DFT results

## Cu2GeMoO6 [P2_1/m, No. 11]
DFT-r2SCAN results
crystal density: 4.57 g cm⁻³
cohesive energy: 4.88 eV per atom

## RbSc3In3(NO2)F20 [P-1, No. 2]
DFT-r2SCAN results
enthalpy of formation: -3.1 eV per atom

## rutile vanadium dioxide [P4_2/mnm, No. 136]
constrained RPA (on r2SCAN's bands without spin) results
Hund's exchange JH of the frontier d bands from constrained RPA: 0.44 eV
interionic electron-transfer cost normalised to the hopping-induced spread of the orbitals: 1.24
U_cRPA/W for the frontier d states: 0.59
on-site Coulomb repulsion U in the frontier d bands from constrained RPA: 3.6 eV

## Co2Rh [Fd-3m, No. 227], (210)-oriented surface
DFT-r2SCAN results
WF: 4.4 eV